Calculated properties

Calculations on MgCdSSe [P3m1, no. 156] with PBEsol yield a mean electron effective mass of 0.16 m_e. With r2SCAN, we obtain for Sc2CrN3 [C2/m, no. 12] (remark: doubtful) a mean electron effective mass of 0.29 m_e. With r2SCAN, we obtain for K2Li2SnTe4 [C222, no. 21] a mean electron effective mass of 0.38 m_e. Calculations on Rb5NaO2Te [P4/mmm, no. 123] with TM yield a mean electron effective mass of 0.36 m_e. Calculations on Sr2ZrTiO6 [C2/m, no. 12] with r2SCAN+D3(BJ)-ATM yield a mean electron effective mass of 0.76 m_e. With rev-vdW-DF2, we obtain for CsLiHgTe2 [Cmme, no. 67] (remark: doubtful) a mean electron effective mass of 0.32 m_e. With r2SCAN+rVV10, we obtain for Ba2CuO2F [R-3m, no. 166] a mean electron effective mass of 1.12 m_e. With revTPSS, we obtain for In5AlP6 [P-4m2, no. 115] a mean electron effective mass of 0.09 m_e. With r2SCAN, we obtain for Mg3Be3Se4Te2 [P3m1, no. 156] a mean electron effective mass of 0.24 m_e. With optB88-vdW, we obtain for AlAsSiSe [P3m1] (remark: doubtful) a mean electron effective mass of 0.45 m_e. Calculations on SnPtO4 [I41md, no. 109] with r2SCAN+rVV10 yield a mean electron effective mass of 0.46 m_e. With r2SCAN+rVV10, we obtain for GeSn3S7Se [P3m1, no. 156] a mean electron effective mass of 0.56 m_e. With PBEsol, we obtain for Rb2TeBr3Cl3 [Cm, no. 8] (remark: doubtful) a mean electron effective mass of 0.51 m_e. With PBEsol, we obtain for CsRbLiGaH6 [P3m1] a mean electron effective mass of 0.41 m_e. With r2SCAN, we obtain for Ga2Al2PSb3 [P3m1] (remark: doubtful: the gap is so narrow that the bands may be inverted) a mean electron effective mass of 0.11 m_e. Calculations on In4GaAs4Sb [R3m, no. 160] with MGGAC yield a mean electron effective mass of 0.07 m_e. With optB88-vdW, we obtain for CsNbS3 [Amm2, no. 38] a mean electron effective mass of 0.83 m_e. With PBEsol, we obtain for Cd2HgZnTe4 [P-4m2] (remark: doubtful: the gap is so narrow that the bands may be inverted) a mean electron effective mass of 0.03 m_e. With PBEsol, we obtain for Cs2K2ZnBiP [R3m, no. 160] a mean electron effective mass of 0.23 m_e. Calculations on Na3BaCa2P2Sb [Amm2, no. 38] with r2SCAN+D4 yield a mean electron effective mass of 0.49 m_e. With HISS, we obtain for Sr3CaSiGeO8 [C2, no. 5] a mean electron effective mass of 0.44 m_e. Calculations on TlAlPAs [Cm] with LDA (remark: doubtful: the gap is so narrow that the bands may be inverted) yield a mean electron effective mass of 0.04 m_e. With PBEsol, we obtain for Sc2PbZrO6 [R3, no. 146] a mean electron effective mass of 1.27 m_e. With PBEsol+U, we obtain for Ag3CuCl4 [I-42m, no. 121] a mean electron effective mass of 0.28 m_e.